Q: What does DFT (PBE) give for a Ga substitutional on Ge (Ga_Ge) (site 6 of 9) in Ge₃Si (Cm) (x_Ga = 11.1%)?
A: The a is 13.32 Å, the b is 3.996 Å, the lattice parameter c is 11.44 Å, the ⟨d⟩ from the doped site to its 4 NNs is 2.479 Å and the change in average atomic volume is 0.266 %.